Computed values

Formula & Space group & Theory & E_form [eV/atom] \\
\hline
sulfuryl fluoride & Fmm2 & r2SCAN+rVV10 & -1.67 \\